DFT results

formula	symmetry	system	functional	remark	¹⁷O principal hyperfine coupling constant (smallest in magnitude) [MHz]	¹⁷O HFC principal value Aii (second largest in magnitude) [MHz]	principal component of A(¹⁷O) with the largest absolute value [MHz]	core-polarisation term of the isotropic ¹⁷O HFCC [MHz]
HfSiO₄	I4₁/amd	(F_{O}–F_{O}) defect complex, charge +1, spin 1/2, about C2 symmetry, nucleus: O with 1 Si at 1.63 Å and 2 Hf at 2.12 to 2.26 Å, 3.49 Å from the atom with the most spin, mean of 2 alike	HSE06	this charge is never the stable one	-0.80	-0.85	-2.51	0.24
monoclinic ZrO2	P21/c	C on O's site next to Sc on Zr's site, charge +1, spin 1, on the O site with 3 Zr at a mean 2.09 Å, about C1 symmetry, nucleus: O with 3 Zr at 2.04 to 2.13 Å, 2.74 Å from the atom with the most spin	HSE06	-	-4.75	-5.01	-14.9	2.58
beta-Ga₂O₃	-	(Liᵢ–Zn_{Ga}) defect complex, charge +1, spin 1/2, on the Ga site with 4 O at a mean 1.84 Å, about C1 symmetry, nucleus: O with 2 Ga at 1.90 to 2.01 Å and 1 Zn at 1.92 Å, with the most spin	HSE06	-	18.9	19.4	-279	85.5
ZrSiO4	I41/amd	vacancy of O next to a vacancy of O, charge -1, spin 1/2, about C2 symmetry, nucleus: O with 1 Si at 1.62 Å and 2 Zr at 2.13 to 2.26 Å, 3.96 Å from the atom with the most spin, mean of 2 alike	HSE06	this charge is never the stable one	-5.31	-5.37	-8.46	0.60
o-HfO₂	Pca2₁	(Oᵢ–Si_{Hf}) defect complex, charge +1, spin 1/2, about C1 symmetry, nucleus: O with 4 Hf at 2.10 to 2.27 Å, 3.47 Å from the atom with the most spin	HSE06	the electron may be partly the host's own	-3.25	-3.29	-18.2	3.98
ordered Hf₀.₅Zr₀.₅O₂	Pc	(Ga_{Hf}–Al_{Hf}) defect complex, polar orthorhombic phase, Hf and Zr in alternate (001) planes, charge -1, spin 1/2, about C1 symmetry, nucleus: O with 1 Al at 2.04 Å, 1 Hf at 2.05 Å, 1 Zr at 2.18 Å and 1 O at 2.23 Å, 2.23 Å from the atom with the most spin	HSE06	this charge is never the stable one	-25.2	-26.2	-147	34.5
tetragonal SrTiO3	I4/mcm	Ir on Ti's site, charge 0, spin 1/2, about C1 symmetry, nucleus: O with 2 Ti at 1.89 to 2.03 Å and 2 Sr at 2.67 to 2.69 Å, 4.26 Å from the atom with the most spin	HSE06	some of the distortion may be the host's own	0.10	0.11	-3.62	0.94
hexagonal La2O3	P-3m1	interstitial O next to interstitial O, charge -1, spin 1/2, about C1 symmetry, nucleus: O with 1 O at 1.44 Å and 4 La at 2.47 to 3.11 Å, part of the defect, 4.31 Å from the atom with the most spin	HSE06	this charge is never the stable one	0.16	-0.23	-0.50	0.13
MgO	Fm-3m	Os on Mg's site, charge +3, spin 3/2, about Oh symmetry, nucleus: O with 6 Mg at 2.08 to 2.14 Å, 3.6 Å from the atom with the most spin, mean of 8 alike	HSE06	-	-0.17	-0.17	-0.88	0.14
rutile GeO₂	-	(F_{O}–As_{Ge}) defect complex, charge +1, spin 1/2, about Cs symmetry, nucleus: O with 2 Ge at 1.88 to 1.89 Å and 1 As at 1.93 Å, 1.93 Å from the atom with the most spin, mean of 2 alike	HSE06	this charge is never the stable one	-99.4	-100	-147	11.2
θ-Al2O3	C2/m	Mg on Al's site next to a vacancy of Al, charge -1, spin 3/2, on the Al site with 4 O at a mean 1.77 Å and the Al site with 6 O at a mean 1.93 Å, about Cs symmetry, nucleus: O with 3 Al at 1.92 to 1.94 Å, 1 Mg at 2.13 Å and 1 O at 2.17 Å, 3.4 Å from the atom with the most spin	HSE06	the ground state is unsure	12.1	12.3	-61.8	20.8
quartz (SiO₂)	P3₂21	(Kᵢ–Ga_{Si}) defect complex, charge +1, spin 1/2, about C1 symmetry, nucleus: O with 2 Si at 1.60 to 1.63 Å, 2.52 Å from the atom with the most spin	HSE06	HSE06, which gave the structure, may spread the hole too far	-3.37	-3.44	-39.6	9.73
cubic Y2O3	Ia-3	Ca on Y's site next to Hf on Y's site, charge +1, spin 1/2, on the Y site with 6 O at a mean 2.28 Å and the Y site with 6 O at a mean 2.28 Å, about C1 symmetry, nucleus: O with 4 Y at 2.22 to 2.37 Å, 2.99 Å from the atom with the most spin	HSE06	-	0.34	0.53	-21.0	5.97
c-In₂O₃	-	(Oᵢ–Zr_{In}) defect complex, charge 0, spin 1/2, on the In site with 6 O at a mean 2.19 Å, about C1 symmetry, nucleus: O with 1 Zr at 2.01 Å, 1 O at 2.09 Å and 1 In at 2.10 Å, part of the defect and with the most spin	HSE06	this charge is never the stable one	43.8	44.2	-232	80.3
rutile TiO₂	P4₂/mnm	Co_{Ti}, charge +2, spin 3/2, about Cs symmetry, nucleus: O with 3 Ti at 1.93 to 2.01 Å, 2.78 Å from the atom with the most spin	HSE06	a lower, rearranged state exists	-0.64	-3.51	-5.27	1.97